Calculated properties

Formula & System & Theory & Remark & Result \\
\hline
polar o-ZrO$_2$ with 6.25% of the cations replaced by Sc and 1.56% of the O sites left vacant as compensation & unstressed, one Zr$_{30}$Sc$_2$O$_{63}$ special quasi-random structure, single-domain, long axis labelled 1, positive 3 along the polarization relative to the fluorite parent phase & LDA & not checked against measurements & piezoelectric tensor component e$_{33}$ -1.57 C/m2; piezoelectric tensor component e$_{31}$ -0.88 C/m2; piezoelectric tensor component e$_{32}$ -1.57 C/m2; piezoelectric tensor component e$_{15}$ -0.13 C/m2; piezoelectric tensor component e$_{24}$ 0.78 C/m2 \\
Mg-Ti co-doped wurtzite AlN with 16.7% Mg and 16.7% Ti on the cation sites & (0001)-oriented film at +1% biaxial strain, single Al$_{32}$Mg$_8$Ti$_8$N$_{48}$ special quasirandom structure, monodomain & r2SCAN+rVV10 & - & clamped-ion term e33^(0) -0.49 C/m2; ion-relaxation contribution to e33 2.72 C/m2; clamped-ion C33 382 GPa \\
c-C5H6/Ti$_5$Si$_3$(0001) (Si/Ti-terminated) & - & rev-vdW-DF2 & this method missed its lab check on binding energies; the program warned about an electronic state & free energy of adsorption with harmonic vibrational contributions at 200 °C and 10 Pa -0.93 eV; free energy of adsorption with harmonic vibrational contributions at 300 °C and 10 Pa -0.66 eV; free energy of adsorption with harmonic vibrational contributions at 400 °C and 10 Pa -0.38 eV \\
gas-phase reaction RuBr2 → RuBr + Br & - & a collision-limit estimate on ωB97M(2)//PBE0-D3(BJ) & not checked against measurements; spin-orbit coupling is treated only roughly & common logarithm of an upper bound on the high-pressure-limit rate constant in s⁻¹ at 200 °C -20.9; common logarithm of an upper bound on the high-pressure-limit rate constant in s⁻¹ at 300 °C -14.3; common logarithm of an upper bound on the high-pressure-limit rate constant in s⁻¹ at 400 °C -9.8 \\